Computed values

| Formula | Symmetry | Case | Functional | Remark | Result |
|---|---|---|---|---|---|
| BaAg2Ga | R-3m | (11-20) surface, 9.1 Å film | optB88-vdW | - | N(E) within ~0.2 eV of EF 0.722 states/eV per atom |
| Cu3Bi2 | P-3m1 | freestanding sheet, 2 ML | PBE+D3(BJ) | doubtful | N(E) within ~0.2 eV of EF 0.396 states/eV per atom |
| body-centered cubic Nb | - | (111)-oriented surface, film thickness 6.6 Å | DFT-LDA | - | N(E) within ~0.2 eV of EF 0.971 states/eV per atom |
| Sc3Al | P63/mmc | (0001)-oriented surface, film thickness 9.9 Å | DFT-LDA | - | N(E) within ~0.2 eV of EF 1.714 states/eV per atom |
| Nb2TaCN2 | I4mm | (110) surface, 4.4 Å film | GGA-PBEsol | - | N(E) within ~0.2 eV of EF 0.499 states/eV per atom |
| Mo3CrN4 | P-6m2 | (11-20)-oriented surface, film thickness 4.2 Å | r²SCAN | doubtful | N(E) within ~0.2 eV of EF 0.435 states/eV per atom |
| Fe2Co | - | (010)-oriented slab, approx. thickness: 8 Å, orientation: {110} (parent cubic basis), substitution: Cu for outermost Fe | GGA-PBEsol | - | N(E) within ~0.2 eV of EF 0.816 states/eV per atom; spin polarization near the Fermi level -58.02 %; highest spin moment of any atom 2.457 μ_B |
| Ti2CN | R-3m | (11-20)-oriented surface, film thickness 6.0 Å | GGA-PBEsol | - | N(E) within ~0.2 eV of EF 0.539 states/eV per atom |
| Ru2Al3 | - | (001)-oriented slab, ≈7 Å thick, Al → Cu substitution at the outermost Al sites | PW91 | - | N(E) within ~0.2 eV of EF 1.071 states/eV per atom |
| Th2Ga | I4/mcm | (101)-oriented surface, film thickness 9.1 Å | r²SCAN+D4 | - | N(E) within ~0.2 eV of EF 1.057 states/eV per atom |
| PdNiSi2 | P21/m | (010)-oriented surface, film thickness 8.4 Å | DFT-LDA | doubtful | N(E) within ~0.2 eV of EF 0.399 states/eV per atom |
| NbSiC2 | P3m1 | (11-20)-oriented surface, film thickness 9.7 Å | GGA-PBE | - | N(E) within ~0.2 eV of EF 0.384 states/eV per atom |
| Au | - | (111)-oriented slab, approximately 7 Å thick | MS2 | - | N(E) within ~0.2 eV of EF 0.314 states/eV per atom |
| MnP-type CrP | Pnma | (100) surface, 10.6 Å film | GGA-PBE | doubtful | N(E) within ~0.2 eV of EF 0.967 states/eV per atom |
| HfZrN2 | P-6m2 | (11-20) surface, 7.9 Å film | GGA-PBEsol | - | N(E) within ~0.2 eV of EF 0.539 states/eV per atom |
| Nb2Cr2CN | P21/m | (010)-oriented surface, film thickness 9.1 Å | GGA-PBEsol | doubtful: a missing or small moment may come from starting with too little spin, or none | N(E) within ~0.2 eV of EF 0.689 states/eV per atom |
| NiPt | R-3m | (11-20)-oriented surface, film thickness 9.4 Å | GGA-PBE | - | N(E) within ~0.2 eV of EF 1.529 states/eV per atom; spin polarization near the Fermi level -66.26 %; highest spin moment of any atom 0.930 μ_B |
| L12 YIn3 | - | (111)-oriented surface, film thickness 7.9 Å | GGA-PBEsol | doubtful | N(E) within ~0.2 eV of EF 0.616 states/eV per atom |
| Pd5Ni | P-3m1 | - | GGA-PBE | - | N(E) within ~0.2 eV of EF 1.681 states/eV per atom; spin polarization near the Fermi level -41.93 %; highest spin moment of any atom 0.962 μ_B |
| B20 NiSi | P213 | (001) surface, 6.8 Å film | GGA-PBEsol | - | N(E) within ~0.2 eV of EF 0.387 states/eV per atom |
| AlCu | R-3m | - | GGA-PBE | - | N(E) within ~0.2 eV of EF 0.331 states/eV per atom |
| NiSb2 | Pnnm | (010)-oriented surface, film thickness 6.4 Å | DFT-LDA | - | N(E) within ~0.2 eV of EF 0.900 states/eV per atom |
| Cr | Im-3m | - | r²SCAN | - | N(E) within ~0.2 eV of EF 0.615 states/eV per atom; average vF 5.658 10⁵ m/s |
| MnP-type RhGe | - | (001)-oriented surface, film thickness 6.5 Å | DFT-LDA | doubtful | N(E) within ~0.2 eV of EF 0.339 states/eV per atom |